DFT results

LDA gives Sb incorporated on the Ge sublattice in GeSi3C3Sn (space group P3m1, #156) (substituted fraction x = 1/4) (remark: doubtful: it includes the strain energy of another functional's geometry) a substitution energy of 0.98 eV.

WC gives Al3Cu (10-10) (space group P-3m1, #164) (9.7 Å thick film) (remark: doubtful: it includes the strain energy of another functional's geometry) a surface energy of 0.72 J/m2.

LDA predicts that the (11-20) surface of CuCrS2 (space group R3m) (6.9 Å film) has a largest spin moment on one atom of 3.204 μB.

r²SCAN+rVV10 predicts that Fe2SSe (space group P2_1/m, #11) (remark: doubtful: it includes the strain energy of another functional's geometry) has a formation energy of -0.18 eV/atom.

r²SCAN gives Mn substituting for Ti in TiVC2 (space group P4/mmm) (1 in 8) (remark: doubtful: it includes the strain energy of another functional's geometry) a substitution energy of 2.49 eV.

PBEsol gives NiPtV (110) (space group Pmmm, #47) (6.4 Å thick film) a work function of 5.12 eV.

PBEsol gives TaVC2 (10-10) (space group R-3m, #166) (5.3 Å thick film) a density of states within about 0.2 eV of the Fermi level of 0.493 states/eV per atom.

PBEsol predicts that Cu2Pt (space group I4/mmm, #139) has a density of states within about 0.2 eV of the Fermi level of 0.371 states/eV per atom and a mean Fermi velocity of 7.840 10⁵ m/s.

HSE06 gives CaSrPBr (110) (space group P4/mmm, #123) (12.3 Å thick film) an ionization energy of 3.66 eV.

r²SCAN gives Cd3Se2S (100) (space group Imm2, #44) (4.3 Å thick film) an ionization energy of 6.11 eV.

r²SCAN gives the (10-10) surface of Ti2CN (space group P-3m1) (5.2 Å film) a density of states within about 0.2 eV of the Fermi level of 0.763 states/eV per atom.

PBEsol gives a (100) film of TiSi (about 13 Å thick, with Al for the outermost Si) a mean distance to the nearest neighbour of 2.470 Å, a height between the outermost atoms of 11.51 Å and a distance from a replaced site to the nearest atom of the rest of the film of 2.446 Å.

LDA gives Co2MoVSi2 (100) (space group Pmn2_1, #31) (3.5 Å thick film) (remark: doubtful: it includes the strain energy of another functional's geometry) a surface energy of 3.13 J/m2.

revPBE gives diamond cubic silicon (space group Fd-3m, #227) a shear modulus (Hill average) of 62.48 GPa, a Young's modulus (Hill average) of 151.0 GPa, an elastic constant C11 of 150.9 GPa, an elastic constant C12 of 54.08 GPa, an elastic constant C44 of 74.10 GPa and a Poisson's ratio (Hill average) of 0.209. When it is measured, the shear modulus is 64.1 GPa, the Young's modulus is 162 GPa, the C11 is 166 GPa (single crystal, 300 K), the C12 is 63.9 GPa (diamond, single crystal, pure), the C44 is 79.6 GPa (diamond, single crystal, pure) and the Poisson's ratio is 0.279.

r²SCAN predicts that NiZr2 (101) (space group I4/mcm, #140) (8.0 Å thick film) has a density of states within about 0.2 eV of the Fermi level of 1.097 states/eV per atom.

r²SCAN+D3(BJ)-ATM gives HfGeSi4N8 (space group Pm) (remark: doubtful: it includes the strain energy of another functional's geometry) a formation energy of -1.09 eV/atom.

PET-OMat-S (machine-learned potential) predicts that Ca2Rb2Cl5Br (space group Cmmm, #65) has a volume of 32.9 Å³/atom.

PET-MAD-S 1.6 (machine-learned potential) predicts that FeB-type hafnium monosilicide (100) (space group Pnma, #62) (6.9 Å thick film) has a surface energy of 2.76 J/m2.

GW (G0W0 from PBE) gives AlTaO4 (aluminum tantalate) (space group C2/m, #12) a calculated band gap of 6.22 eV.

BLYP gives a neutral Si-on-C antisite in SiC (silicon carbide) (space group I-4m2, #119) (32-atom supercell at -1.2% equibiaxial strain parallel to (001), Si-rich growth conditions) (remark: doubtful: it includes the strain energy of another functional's geometry) a formation energy of 4.62 eV.

PBEsol+D3 predicts that a neutral Ag-on-Na antisite in AgNaO (space group I4/mmm, #139) (36-atom host supercell, chemical potentials taken from the elemental phases) (remark: doubtful: it includes the strain energy of another functional's geometry) has a formation energy of 2.44 eV.

PBE predicts that NiPtGe2 (100) (space group Pmn2_1, #31) (5.5 Å thick film) has a mean distance to the nearest neighbour of 2.395 Å, a distance between the film's outermost nuclei of 3.598 Å and a shortest distance between two atoms of 2.327 Å.

TPSS gives W substituting for Ti in BeTiNi2 (space group P4/mmm) (25% W) a density of states within about 0.4 eV of the Fermi level of 0.608 states/eV per atom.

r²SCAN gives Al3Ru2 (space group I4/mmm, #139) a density of states within about 0.4 eV of the Fermi level of 0.276 states/eV per atom.

PBEsol predicts that Al5NiCo (010) (space group Cm, #8) (4.2 Å thick film) has a work function of 4.30 eV.

r²SCAN+SOC gives rock-salt hafnium nitride (001) (9.1 Å thick film) (remark: doubtful: it includes the strain energy of another functional's geometry) a surface energy of 1.72 J/m2.

LDA gives AlGaB2N4 (space group P3m1, #156) a volume of 8.2 Å³/atom.

MEAM (force field) gives FeCo (100) (space group Cmmm, #65) (5.6 Å thick film) a surface energy of 2.45 J/m2.

PBE+D3(BJ) predicts that InGaSe2 (space group P-3m1) has a lowest optical phonon at the zone centre (negative if imaginary) of 17.72 cm⁻¹.

PBEsol predicts that TiNaKO3 (space group C2/c, #15) has a lattice constant a of 5.761 Å, a lattice constant b of 10.99 Å and a lattice constant c of 5.441 Å.

PBE+D3(BJ) predicts that a 2D slab of SnPbI6 (space group R3, #146) (2-layer stack) has an ionization energy of 6.06 eV.

PW91 gives the (001) surface of RuNiSi2 (space group P21) (4.6 Å film) (remark: doubtful: it includes the strain energy of another functional's geometry) a surface energy of 1.66 J/m2.